compound, system, functional, remark, (+2/0) charge transition level above the a-Hf0.5Zr0.5O2 VBM [eV]
an O vacancy near the interface of amorphous Hf0.5Zr0.5O2 on amorphous SiO2, 1.2 Å into the amorphous Hf0.5Zr0.5O2 from interface 1, HSE, one site in one model; a nearby site is lower; a lower state of another sort isn't counted; a lower structure may be missing; this method missed its lab check, 3.94